DFT results

| Crystal | Symmetry | Theory | Highest phonon frequency at q = 0 for the cell used in the calculation [cm^-1] | ΔH_mix relative to AlP (F-43m) and BP (F-43m) [meV per atom] |
|---|---|---|---|---|
| Al3BP4 | P-43m | PBEsol | 582.4 | 158.1 |